Q: What does HISS give for the (001) surface of ZrGe₃ in Cmcm, No. 63 (5.7-Å-thick slab)?
A: The work function φ is 4.47 eV.

Q: What does WC give for the (110) surface of MoNb in Pm3̄m, No. 221 (6.8-Å-thick slab)?
A: The work function φ is 4.24 eV.

Task: estimate the DFT (PBEsol) result for the (101) surface of Bi₂Ti in I4/mcm, No. 140 (6.7-Å-thick slab).
Answer: work function φ 4.19 eV

Task: estimate the r2SCAN+SOC result for the (001) surface of AgBa₄Ge in C2/c, No. 15 (12.3-Å-thick slab).
Answer: work function φ 2.25 eV

Q: What does HISS give for a film with its surfaces parallel to the (001) planes of Ga₅Au₂ (~10 Å thick, indexed on the ordered crystal's axes, outermost Au replaced by Hg)?
A: The work function φ is 4.27 eV.

Q: What does r2SCAN+rVV10 give for the (101̄0) surface of InNi₂Y in P6₃/mmc, No. 194 (11.3-Å-thick slab)?
A: The work function φ is 3.54 eV.

Task: estimate the PBEsol+SOC result for a (100) film of PdNi4 (about 7 Å thick ({211} on the underlying cubic axes), with Fe for the outermost Ni).
Answer: work function φ 4.44 eV

Task: estimate the DFT (PBEsol) result for the (10-10) surface of YNi4GaAl2 in R-3m (3.5 Å film).
Answer: work function φ 3.67 eV

Task: estimate the r2SCAN meta-GGA result for the (110) surface of AgAuMn in I4mm, No. 107 (11.8-Å-thick slab).
Answer: work function φ 4.44 eV

Task: estimate the HISS+SOC result for a free-standing 2D crystal of W₂NbS₅Te (remark: doubtful).
Answer: work function φ 5.47 eV

Task: estimate the HSE06 hybrid DFT result for a film with its surfaces parallel to the (010) planes of Mo₃V (roughly 9 Å in thickness, a {110} face of the cubic parent, outermost vanadium substituted with titanium).
Answer: work function φ 4.67 eV

Task: estimate the HSEsol result for a film with its surfaces parallel to the (001) planes of In₂IrSr (ca. 8 Å thick, outermost indium exchanged for cadmium).
Answer: work function φ 3.61 eV

Q: What does HSE06 hybrid DFT give for the (010) surface of Si₄C₃Ge in Pmn2₁, No. 31 (11.5-Å-thick slab)?
A: The work function φ is 4.48 eV.

Q: What does vdW-DF give for the (010) surface of TiTaMo3 in Fmm2 (9.1 Å film)?
A: The work function φ is 4.12 eV.

Q: What does r2SCAN meta-GGA give for the (101) surface of ZnPdLa₄ in P4/mcc, No. 124 (9.3-Å-thick slab)?
A: The work function φ is 2.83 eV.

Task: estimate the DFT (PBEsol) result for the (001) surface of Ru₆Mo in C2/m, No. 12 (11.9-Å-thick slab).
Answer: work function φ 4.39 eV